{"compound": "2H-MoSe2", "system": "point defect H_i×, 24-atom cell, Se-rich", "method": "rev-vdW-DF2", "formation energy [eV]": 1.1}
{"compound": "ordered Ga0.75Al0.25As", "space_group": "P3m1", "system": "point defect V_As× (site 1 of 4), 32-atom cell, from the pure elements", "method": "LDA", "remark": "doubtful: it includes the strain energy of another functional's geometry", "formation energy [eV]": 3.8}
{"compound": "CoAuAl3", "space_group": "P3m1", "system": "point defect V_Al× (11-fold site), 30-atom cell, from the pure elements", "method": "GGA-PBEsol", "remark": "doubtful: it includes the strain energy of another functional's geometry", "formation energy [eV]": 2.2}
{"compound": "MnGa4", "space_group": "Im-3m", "system": "point defect Ga_i×, 30-atom cell, Mn-rich", "method": "SCAN", "remark": "doubtful: it includes the strain energy of another functional's geometry", "formation energy [eV]": 1.0}
{"compound": "fcc Pt", "system": "point defect H_i×, 27-atom cell, from the pure elements", "method": "vdW-DF2", "remark": "doubtful: it includes the strain energy of another functional's geometry", "formation energy [eV]": 1.4}
{"compound": "Ti4Al2CN", "space_group": "P-3m1", "system": "point defect V_N×, 32-atom cell, from the pure elements", "method": "GGA-PBE", "formation energy [eV]": 4.6}
{"compound": "ordered In0.5Ga0.25Al0.25N", "space_group": "Pm", "system": "point defect V_Al×, 32-atom cell, from the pure elements", "method": "GGA-PBE", "formation energy [eV]": 8.8}
{"compound": "H2CdO2", "system": "point defect V_O× in a sheet, 35-atom cell, from the pure elements", "method": "r²SCAN", "formation energy [eV]": 3.3}
{"compound": "rhombohedral Al4C3", "space_group": "R-3m", "system": "point defect V_C× (6-fold site), under +1.5% of biaxial strain in the (0001) plane, 49-atom cell, Al-rich", "method": "LDA", "remark": "doubtful: it includes the strain energy of another functional's geometry", "formation energy [eV]": 2.4}
{"compound": "Nb2CN", "space_group": "Imm2", "system": "neutral N vacancy, 32-atom cell, from the pure elements", "method": "r²SCAN", "formation energy [eV]": 3.6}
{"compound": "ordered Ga0.75Al0.25N", "space_group": "P-43m", "system": "point defect V_Al×, 32-atom cell, from the pure elements", "method": "SevenNet-l3i5 (machine-learned potential)", "formation energy [eV]": 9.1}
{"compound": "Hf2Ge", "space_group": "I4/mcm", "system": "point defect V_Hf×, under -2% of biaxial strain in the (001) plane, 24-atom cell, Ge-rich", "method": "GGA-PBE", "formation energy [eV]": 2.8}
{"compound": "AgCuAl", "space_group": "P3m1", "system": "neutral Ag-on-Al antisite, 27-atom cell, from the pure elements", "method": "PET-OMat-S (machine-learned potential)", "formation energy [eV]": 0.2}
{"compound": "ordered Ga0.6Al0.4P0.4As0.6", "space_group": "Cm", "system": "point defect V_As× (next to 4 Ga), 30-atom cell, from the pure elements", "method": "PET-OMat-S (machine-learned potential)", "formation energy [eV]": 2.9}
{"compound": "ordered AlAs0.25P0.75", "space_group": "P-43m", "system": "point defect As_P×, 32-atom cell, from the pure elements", "method": "GGA-PBE", "remark": "doubtful: it includes the strain energy of another functional's geometry", "formation energy [eV]": 0.4}
{"compound": "ordered Ga0.5Al0.5As", "space_group": "Cm", "system": "point defect Al_Ga× (site 2 of 4), 32-atom cell, from the pure elements", "method": "PBE+D3(BJ)", "remark": "doubtful: it includes the strain energy of another functional's geometry", "formation energy [eV]": -0.2}
{"compound": "ordered Ge0.125Si0.875", "space_group": "R3", "system": "point defect V_Si× (site 1 of 3), 32-atom cell, Ge-rich", "method": "PET-OMAD-S (machine-learned potential)", "formation energy [eV]": 1.5}
{"compound": "In2AlPAs2", "space_group": "Cm", "system": "point defect As_Al×, 30-atom cell, from the pure elements", "method": "r²SCAN+rVV10", "formation energy [eV]": 2.5}
{"compound": "TaTi3Si4", "space_group": "Pmmm", "system": "point defect V_Si× (site 1 of 2), 32-atom cell, from the pure elements", "method": "r²SCAN", "remark": "doubtful: it includes the strain energy of another functional's geometry", "formation energy [eV]": 1.9}
{"compound": "matlockite (PbFCl)", "space_group": "P4/nmm", "system": "point defect V_Pb×, 24-atom cell, from the pure elements", "method": "LDA", "remark": "doubtful: it includes the strain energy of another functional's geometry", "formation energy [eV]": 5.9}
{"compound": "AlSb", "space_group": "F-43m", "system": "point defect V_Sb×, 54-atom cell, Sb-rich", "method": "PBE+D4", "remark": "doubtful: it includes the strain energy of another functional's geometry", "formation energy [eV]": 3.5}
{"compound": "ordered YTa0.5Nb0.5O4", "space_group": "C2", "system": "point defect V_O× (site 2 of 4), 24-atom cell, from the pure elements", "method": "SevenNet-0 (machine-learned potential)", "formation energy [eV]": 6.5}
{"compound": "WReO6", "space_group": "Cmmm", "system": "neutral O vacancy (site 6 of 6), 24-atom cell, from the pure elements", "method": "revTPSS", "remark": "doubtful: it includes the strain energy of another functional's geometry", "formation energy [eV]": 3.9}
{"compound": "GeSi2N4", "space_group": "Pm", "system": "neutral N vacancy (site 3 of 8), 28-atom cell, from the pure elements", "method": "GGA-PBEsol", "formation energy [eV]": 5.5}
{"compound": "α-WSi2", "system": "point defect V_Si×, under -3.6% of biaxial strain in the (001) plane, 27-atom cell, W-rich", "method": "PET-OMat-S (machine-learned potential)", "formation energy [eV]": 0.9}
{"compound": "BN", "space_group": "P-6m2", "system": "point defect B_i×, 48-atom cell, N-rich", "method": "rVV10", "formation energy [eV]": 8.7}
{"compound": "Ga2ScN3", "space_group": "P63mc", "system": "point defect V_Ga× (site 1 of 2), 48-atom cell, from the pure elements", "method": "r²SCAN+D3(BJ)-ATM", "formation energy [eV]": 7.4}
{"compound": "NbSSe", "space_group": "P-6m2", "system": "point defect S_Se×, 24-atom cell, from the pure elements", "method": "PBE+D3(BJ)", "formation energy [eV]": -0.5}
{"compound": "HfMoN2", "space_group": "P-6m2", "system": "point defect V_Mo×, 32-atom cell, from the pure elements", "method": "LDA", "remark": "doubtful: it includes the strain energy of another functional's geometry", "formation energy [eV]": 0.7}
{"compound": "NaBiAsBr", "space_group": "R3m", "system": "point defect V_Br×, 28-atom cell, from the pure elements", "method": "SevenNet-0 (machine-learned potential)", "remark": "doubtful: it includes the strain energy of another functional's geometry", "formation energy [eV]": 2.0}
{"compound": "ordered Cd0.2Zn0.8Se", "space_group": "Cm", "system": "point defect V_Se× (site 3 of 5), 30-atom cell, from the pure elements", "method": "PBE+D3(BJ)", "remark": "doubtful: it includes the strain energy of another functional's geometry", "formation energy [eV]": 3.4}
{"compound": "TaMoN2", "space_group": "P3m1", "system": "neutral H interstitial, 32-atom cell, from the pure elements", "method": "GGA-PBEsol", "formation energy [eV]": 1.8}